| Crystal | Space group | Case | Functional | Remark | Result |
|---|---|---|---|---|---|
| W₄NbTa | P-3m1, #164 | (11-20) face, 9.0 Å slab | r2SCAN+D3(BJ) | - | surface energy per unit area 3.66 J/m² |
| In₂PSb | Pm, #6 | neutral P vacancy (site 2 of 3), calculated in a cell of 24 atoms | LDA | doubtful | cell spin magnetic moment 0.226 Bohr magnetons; largest single-site spin moment (m_max) 0.039 Bohr magnetons |
| PdTe₄ | P-1, #2 | neutral H at an interstitial site, calculated in a cell of 30 atoms | HSE06+D3(BJ) | - | electronic density of states near the Fermi level (within about 0.4 eV) 0.395 states/eV per atom |
| CsLi2BiBr6 | R-3 | (11-20) surface, 6.9 Å film | r2SCAN | - | ionisation energy 6.85 eV |
| Bi₄Te₄SeS | P2/m, #10 | - | r2SCAN+D3(BJ) | - | mean atomic volume 32.4 Å³ per atom |
| Ga₂Os | Fddd, #70 | neutral Ga vacancy, calculated in a cell of 36 atoms | AM05 | - | calculated largest Eg near the Fermi energy 0.421 eV; calculated E_LUMO − E_HOMO 0.000 eV |
| InAg₂BaSe₄ | I-42m, #121 | neutral In vacancy, calculated in a cell of 32 atoms | HSE06 | - | electronic density of states near the Fermi level (within about 0.4 eV) 0.300 states/eV per atom |
| InTl₄I₅ | Immm, #71 | (010) face, 6.9 Å slab | HSE06 | - | E_vac − E_CBM 2.33 eV |
| Ti₇As₂S₂ | Imm2, #44 | - | HSE06 | - | electronic density of states near the Fermi level (within about 0.4 eV) 0.456 states/eV per atom |
| Al₄GaAg₃Sr₂ | P-4m2, #115 | - | LDA | - | electronic density of states near the Fermi level (within about 0.4 eV) 0.467 states/eV per atom |
| Sn₅Ge₉Si₂ | Cm, #8 | - | HSE03 | - | electronic density of states near the Fermi level (within about 0.4 eV) 0.060 states/eV per atom |
| Al₄AsPSb₂ | C2, #5 | - | rSCAN | doubtful: it includes the strain energy of another functional's geometry | Al₂AsSb–Al₂PSb mixing energy (I-42d endmembers as reference) 1.089 meV atom⁻¹ |